DFT results

Sr4La3Pd17 (P-43m), neutral Pd vacancy; r2SCAN; vacancy-induced change in total magnetic moment 0.00 Bohr magnetons
PtAg7 (Fm-3m); r2SCAN; net magnetic moment μ 0.00 μ_B/atom